First-principles data

We ran r2SCAN+rVV10 on an Au-for-Hf substitution in 1T-hafnium(IV) sulfide (space group #164) and found that its Bader charge of the Au atom in charge state +1 is 0.54 e, its Bader charge of the Au atom in charge state 0 is 0.50 e, its Bader charge of the Au atom in charge state -1 is 0.43 e and its Bader charge of the Au atom in charge state -3 is 0.07 e.